O-deficient, Al-doped monoclinic Hf₀.₅Zr₀.₅O₂ (P21/c), 6.25% of cation sites holding Al and 1.56% of O sites empty for charge neutrality, σ = 0, single SQS configuration, Hf₁₅Zr₁₅Al₂O₆₃ / r2SCAN+rVV10 (remark: not checked against measurements) / bulk modulus K (VRH) 189 GPa / shear modulus (Voigt–Reuss–Hill average) 90 GPa